Simulation summary

cubic strontium zirconium oxide (Sr₆ZrO₈) in Fm-3m, No. 225, Sr_Zr by r2SCAN with HSE06 band edges (remark: further charges may be stable) → ZPL position for electron capture by a center of charge -1 3.49 eV, Franck–Condon relaxation energy on electron trapping by the -1 charge state 0.80 eV, avg. phonon energy (e⁻ capture at q = -1) 39 meV, HR factor S, lower limit (e⁻ capture, charge state -1) 20.7, classical electron capture barrier for charge state -1 2.25 eV, peak photon energy emitted if electron capture by the -1 charge state is radiative 2.69 eV
monoclinic barium lanthanum molybdenum oxide (Ba₂LaMoO₆) in C2/m, No. 12, (001) surface, half a plane of La termination above O by r2SCAN+U (remark: The ionisation energy lies outside the usual range, so it may be wrong) → local moment on the molybdenum atoms nearest the surface 0.46 μ_B
Al2O3 in C2/m, Fe migration by the interstitial mechanism, θ-phase, charge +1, unpaired electrons: 3 by r2SCAN → migration barrier E_m in the [0 1 0] direction 0.24 eV, activation barrier for migration along the (2 0 -1) plane (upper bound) 2.42 eV, 3D migration energy E_m (upper bound) 2.54 eV
monoclinic sodium manganese bromide (NaMn₃Br₈) in C2/m, No. 12 by r2SCAN+U+rVV10 → net magnetization 1.2 μB/atom
orthorhombic Ba₅ZrN₄F₂ in Amm2, No. 38, (010) surface, F termination above 2 Ba, from the bulk band edges by HSE06 (remark: The ionisation energy lies outside the usual range, so it may be wrong) → E_vac − E_VBM 1.8 eV
orthorhombic calcium gallium antimonide (Ca₅Ga₂Sb₆) in Pbam, No. 55, V_Ga by HSE06 → (+/0) charge transition level above the VBM 0.36 eV, (+/0) charge transition level below the CBM 0.01 eV
ringwoodite (Mg₂SiO₄), Siᵢ by r2SCAN with HSE06 band edges (remark: further charges may be stable) → (4+/2+) charge transition level above the VBM 3.02 eV, (4+/2+) charge transition level below the CBM 3.97 eV, (2+/+) charge transition level above the VBM 4.25 eV, (2+/+) charge transition level below the CBM 2.73 eV, (+/0) charge transition level above the VBM 5.07 eV, (+/0) charge transition level below the CBM 1.92 eV
MgAl7 in Fm-3m, (100) surface, ending in MgAl3 over 4 Al by r2SCAN → workfunction 4.1 eV
breyite (CaSiO3) in P-1, (011) surface, ending in O over CaO2 by r2SCAN → vertical relaxation of surface oxygen (negative towards the centre of the slab) -0.02 Å
Y5Ga3 in C2/m, (010) surface, ending in 2 Y over Y and, on the other side, ending in Y2Ga2 over 2 Y by r2SCAN → mean surface energy γ 1.17 J m-2, mean direction-averaged surface stress (tensile positive) 0.8 N/m
cubic ruthenium hafnium silicide (Ru₂HfSi) in Fm-3m, No. 225, (100) surface, half a plane of Ru termination above HfSi, from the bulk band edges by HSE06 → E_vac − E_CBM 2.2 eV
monoclinic HfO₂ in P2₁/c, No. 14, (Y_Hf + Liᵢ) complex by r2SCAN (remark: some electrons of Y_Hf–Li_i(-2) may be the host's own; some electrons of Li_i(-1) may be the host's own) → binding energy of the complex for (Y_Hf–Liᵢ)²⁻ formed from Y_Hf⁻ + Liᵢ⁻ (positive means attraction) -0.07 eV
half-Heusler ThPtSn, (111) surface, Sn termination above Pt and, on the other side, Th termination above Pt by r2SCAN → mean surface energy γ 1.49 J m-2, E_SS − E_V (filled surface states) 0.18 eV, bulk CBM minus lowest unoccupied surface-state energy 0.34 eV, mean direction-averaged surface stress (tensile positive) 0.8 N/m
tetragonal Sc-Ni-Cu compound Sc₅NiCu₄ in P4/mmm, No. 123, (001) surface, Cu termination above Sc, Cu, Sc and Cu by r2SCAN → workfunction 4.2 eV
skutterudite Co₂Ge₃S₃, Br_S, Wyckoff site 18f, x = 0.05, y = 0.45, z = 0.1, optimal growth conditions for forming this defect by r2SCAN with HSE06 band edges (remark: further charges may be stable) → defect formation energy of the +1 charge state for E_F at the valence band edge 1.21 eV, defect formation energy of the 0 charge state for E_F at the valence band edge 2.35 eV
monoclinic NpCl₃F in C2/m, No. 12 by r2SCAN+rVV10 → net magnetization 0.6 μB/atom
Y₂ZnSe₄ spinel, Se_Zn, growth conditions most conducive to defect formation by r2SCAN+rVV10 with HSE06 band edges (remark: further charges may be stable) → defect formation energy of the +2 charge state for E_F at the valence band edge 1.25 eV, defect formation energy of the +1 charge state for E_F at the valence band edge 1.36 eV, defect formation energy of the 0 charge state for E_F at the valence band edge 1.65 eV
triclinic yttrium bismuth oxide (Y₃BiO₇) in P-1, No. 2, V_Bi⁰, Wyckoff position 1b (0, 0, 0.5), in the Bi-rich limit by r2SCAN → formation energy 8.0 eV
tetragonal scandium hafnium aluminum carbide (Sc₂HfAlC) in P4/mmm, No. 123, (101) surface, ScHf termination above ScAlC by r2SCAN → workfunction 3.2 eV
rhombohedral HoAl₃(BO₃)₄ in R32, No. 155, (11-23) surface, half a plane of O termination above Al (out of Al₂BO), B, 2 O (out of 3 O), half a plane of O, O, half a plane of B, Al, 2 O, 2 O, Al₂B (out of Al₂BO) and B, from the bulk band edges by r2SCAN (remark: 4f levels left out) → E_vac − E_VBM 7.8 eV
trigonal ordered Mg₀.₁₂₅Zn₀.₈₇₅O in P3m1, No. 156 by r2SCAN → formation energy per atom -1.8 eV per atom
Zr5In2C3 in R-3m, (10-11) surface, ending in Zr over C, In, Zr and Zr and, on the other side, ending in In over Zr, Zr, C, C and Zr by r2SCAN → mean surface energy γ 1.99 J m-2, mean direction-averaged surface stress (tensile positive) 1.8 N/m
orthorhombic zirconium manganese silicide (ZrMnSi₂) in Immm, No. 71, (011) surface, half a plane of Si termination above Mn and, on the other side, half a plane of Si termination above Zr by r2SCAN → mean surface energy γ 2.08 J m-2, mean direction-averaged surface stress (tensile positive) 1.0 N/m
RuPSe in P21/c, (010) surface, ending in PSe over Ru by r2SCAN → vertical relaxation of surface selenium (negative towards the centre of the slab) 0.07 Å, vertical relaxation of surface phosphorus (negative towards the centre of the slab) -0.14 Å